First-principles data

DFT-PBEsol predicts that CdHRb$_{2}$Sb (P2$_{1}$/m) (remark: without LO-TO splitting) has a top zone-centre optical mode of 1243 cm^-1. r²SCAN+rVV10+SOC predicts that MgCdZn3Te5 (Cm) has an electron effective mass of 0.12 m_e. DFT (r2SCAN) gives TaPd2Cu (I4/mmm) a formation energy of -0.3 eV/atom. PET-OMAD-S (machine-learned potential) gives TiCu8 (I4/mmm) a formation energy of 0.0 eV/atom. DFT-PBEsol predicts that a neutral Ga-on-Au antisite defect (Ga$_{Au}$) in Au$_{2}$GaSrZn (I$\bar{4}$m2) (simulation box of 25 atoms) has a D(E) averaged from about 0.4 eV below to about 0.4 eV above E$_{F}$ of 0.453 states/eV per atom. DFT (LDA) gives PtSrZn (P$\bar{6}$2m) a lowest zone-center optical phonon frequency (negative if imaginary) of 61.45 cm^-1. OFR2 predicts that Ta incorporated on the Zr sublattice (Ta$_{Zr}$) in P$_{2}$ScZr (R$\bar{3}$m) (substituted fraction x = 1/7) (remark: doubtful: it includes the strain energy of another functional's geometry) has an energy of substitution of 1.9 eV. DFT-PBEsol predicts that AlSe$_{4}$W (C2/m) has a volume per atom of 21 A^3/atom. OFR2 gives Cd incorporated on the Cr sublattice (Cd$_{Cr}$) (4-fold site) in C$_{6}$Cr$_{23}$ (Fm$\bar{3}$m) (substituted fraction x = 1/23) a D(E) averaged from about 0.4 eV below to about 0.4 eV above E$_{F}$ of 0.868 states/eV per atom. DFT (r2SCAN) predicts that Sb incorporated on the Se sublattice (Sb$_{Se}$) (site 1 of 2) in ordered CdS$_{0.25}$Se$_{0.75}$ (Pmn2$_{1}$) (substituted fraction x = 1/12) has an energy of substitution of 2.5 eV. DFT (r2SCAN) predicts that the (1 1 0) surface plane of Sr$_{3}$YZn$_{4}$ (P4/mmm) (thickness t = 10.6 Å) has a mean distance to the closest neighbouring atom of 3.074 Å, a vertical distance between the film's topmost and bottommost nuclei of 8.696 Å and a closest atom–atom distance of 2.855 Å. DFT (r2SCAN) gives BeHg$_{4}$MgS$_{6}$ (Cm) a volume per atom of 23 A^3/atom. SevenNet-0 (machine-learned potential) predicts that Hf$_{4}$N$_{4}$TiV (Cm) has a formation energy of -1.4 eV/atom. HSE12s+SOC gives NTaTi (P3m1) a D(E) averaged from about 0.4 eV below to about 0.4 eV above E$_{F}$ of 0.196 states/eV per atom. DFT (r2SCAN) gives a nanosheet of Nb$_{2}$NiS$_{4}$Se$_{2}$ a workfunction of 5.5 eV. DFT (r2SCAN) gives Ag incorporated on the In sublattice (Ag$_{In}$) in CaIn$_{2}$ (P6$_{3}$/mmc) (8.33% Ag substitution) a unit-cell parameter a of 4.888 Å, a lattice constant c of 7.782 Å, an avg. dopant–NN distance (10 neighbors) of 3.195 Å and a ΔV$_{atom}$/V$_{atom}$ of -1.005 %.